First-principles data

Within r2SCAN+rVV10, a surface Mo atom (bonded to 10 Mo, and to 2 Cl of the adsorbate; 0.1 Å above the adsorbate-free surface's top heavy atom) beside reacted WCl6 (split into Cl2W (on Mo) and 4 × Cl (on Mo)) on uncovered (110) face of molybdenum (adsorbate coverage of 0.89 per nm²) (remark: other products may be lower) is found to have a shortest Mo–Mo bond length of 2.63 Å, a largest bond length d(Mo–Mo) of 3.18 Å, a distance from Mo to the nearest Cl atom of the adsorbate of 2.60 Å and a longest Mo–Cl bond length to the adsorbate of 2.61 Å.